Calculated properties

Al₂Ru₃W in P4/mmm, No. 123, +2% isotropic strain within the (100) plane
functional: HISS
V/N: 13.9 Å3/atom

BrClLi₂ in P4̄m2, No. 115, P = 0.5 GPa
functional: SevenNet-0 (machine-learned potential)
V/N: 22.9 Å3/atom

Ba2CoAl in R3m
functional: r2SCAN+rVV10
V/N: 35.1 Å3/atom

In₄Ni₃Pd in Im3̄m, No. 229
functional: DFT (PBEsol)
V/N: 15.5 Å3/atom

CuGeSr in P6₃/mmc, No. 194, +0.8% isotropic strain within the (112̄0) plane
functional: DFT-LDA
V/N: 22.3 Å3/atom

Ga₂MgSe₂Te₂ in C2, No. 5, +2% isotropic strain within the (100) plane
functional: MACE-MPA-0 (machine-learned potential)
V/N: 30.4 Å3/atom

pentacopper silicide (Cu₅Si) in P6̄2m, No. 189, ε_[112̄0] = -3%, uniaxial
functional: HSE06 hybrid DFT
V/N: 11.9 Å3/atom

Co₃CuNbTa in R3m, No. 160
functional: SG4
V/N: 12.5 Å3/atom

AlCo₃Ga₂ in P4/mmm, No. 123
functional: optB88-vdW
V/N: 12.0 Å3/atom

AlCNbSc₂ in P4/mmm, No. 123
functional: r2SCAN meta-GGA
V/N: 17.1 Å3/atom

AlGa₃Sr₂ in P6̄m2, No. 187
functional: r2SCAN+SOC
V/N: 26.2 Å3/atom

HfZrTiS6 in Cm, -1.2% uniaxial strain along [010]
functional: r2SCAN+D3(BJ)
V/N: 21.3 Å3/atom